Crystal & System & Functional & Remark & Result \\
\hline
bare TiN(100) & reaction Mn(EtCp)2 → Mn(EtCp)* + EtCp* (Mn(EtCp)2 = bis(ethylcyclopentadienyl)manganese), 1.16 nm² cell & RPBE//r2SCAN+rVV10 & r2SCAN+rVV10 missed its lab check on barriers; a higher saddle may lie on the way; a lower path may exist; a structure isn't fully relaxed; crowded by its periodic images; the gas's spin state is unsure & apparent activation energy relative to the separated reactants 0.60 eV \\
amorphous HfO2 with 6.7 OH per nm² & reaction O-H* + LaCp3 → O-La(C5H5)2* + CpH (LaCp3 = tris(cyclopentadienyl)lanthanum) at a full inhibitor layer of aniline (bound by aniline + OH* → C6H6N* + H2O; 4.2 per nm²), 1.19 nm² cell & rev-vdW-DF2//r2SCAN+rVV10 & not checked against measurements; a surface atom is drawn up, over an unknown barrier; an unconfirmed saddle; one patch of a glass that a learned potential made & apparent activation energy relative to the separated reactants 1.89 eV; E$_{a}$ from the adsorbed state 2.65 eV; shift of the transition-state energy by the inhibitor, inhibited less uninhibited surface, each at its best site 2.77 eV \\
clean (0001) surface of ruthenium & Si(NCO)4 adsorbed on a full inhibitor layer of (dimethylamino)trimethylsilane (bound by SiMe3(NMe2) → SiC5H14N* + ½ H2; 1.9 per nm²), less one molecule per cell,, 1.57 nm² slab cell, gas phase at 10 Pa & transition-state theory on rev-vdW-DF2//r2SCAN+rVV10 & not checked against measurements; with estimated vibrations & log10 of the equilibrium fractional coverage by the intact molecule at 250 °C, ignoring reactions 0.0 \\
Si-H-terminated α-cristobalite SiO$_{2}$(101) (4.9 groups/nm²) & reaction Si-H* + Hf(NEtMe)4 → Si-NEtMe* + HfH(NEtMe)3 (Hf(NEtMe)4 = tetrakis(ethylmethylamido)hafnium), 1.63 nm² of surface per supercell & r2SCAN+rVV10 & - & r(Si–N) for the bond formed, product structure 1.69 Å \\
clean (111) surface of rhodium & reaction Ru(tmm)(CO)3 → C7H5O3Ru* + H* (by C-H scission; Ru(tmm)(CO)3 = tricarbonyl(trimethylenemethane)ruthenium) at a full inhibitor layer of (dimethylamino)trimethylsilane (bound by SiMe3(NMe2) → SiC5H14N* + ½ H2; 2.0 per nm²), less one molecule per cell,, 0.99 nm² slab cell, gas phase at 10 Pa & transition-state theory on rev-vdW-DF2//r2SCAN+rVV10 & not checked against measurements; crowded by its periodic images; its electronic state is in doubt; r2SCAN+rVV10's magnetism here may be an artefact; with estimated vibrations & Arrhenius activation energy at 250 °C, relative to the adsorbed state 0.45 eV; log10 of the first-order rate constant for reaction of the adsorbed species, in s⁻¹, at 250 °C 8.7 \\
bare Cu(111) & reaction [C6H5N]H* + HfCp(OMe)3 → [C6H5N]Hf(C5H5)(OMe)2* + MeOH (HfCp(OMe)3 = (cyclopentadienyl)trimethoxohafnium) at a full inhibitor layer of aniline (bound by aniline → C6H6N* + ½ H2; 5.4 per nm²), less one molecule per cell,, 1.48 nm² cell & optB88-vdW//r2SCAN+rVV10 & not checked against measurements & apparent activation energy relative to the separated reactants 2.09 eV; E$_{a}$ from the adsorbed state 2.82 eV; ΔE, separated reactants → adsorbed products 1.84 eV; reaction energy from the separated reactants to the separated products 2.57 eV \\
non-crystalline Si$_{3}$N$_{4}$ with 4.3 surface NH$_{2}$ and 4.3 surface NH per square nanometer & reaction N-H* + CCTBA → N-Co2(CO)6(C6H10·H)* (with further changes of bonds; CCTBA = dicobalt hexacarbonyl tert-butylacetylene), 1.16 nm² of surface per supercell & r2SCAN+rVV10 & this method missed its lab check on barriers; a higher saddle may lie on the way; a lower path may exist; a lower, reacted state exists; its edge-sharing tetrahedra may be unusually reactive; one patch of a glass that a learned potential made; the slab has a lower form & E$_{a}$ from the adsorbed state 2.37 eV \\
clean (110) surface of tungsten & reaction HfCl4 → HfCl3* + Cl* at a full inhibitor layer of acetone (bound by acetone → C3H5O* + ½ H2; 4.7 per nm²), 1.48 nm² slab cell, gas phase at 10 Pa & transition-state theory on r2SCAN+rVV10 & not checked against measurements; from a constrained structure, not a true saddle; the product can fall back, so it assumes a further step that takes 1 s; the top may be a constrained point on the way into the layer; with estimated vibrations & log10 of the net rate per site in s⁻¹ at 150 °C, ignoring competing reactions -9.0; log10 of the net rate per site in s⁻¹ at 250 °C, ignoring competing reactions -9.9; log10 of the net rate per site in s⁻¹ at 350 °C, ignoring competing reactions -10.6 \\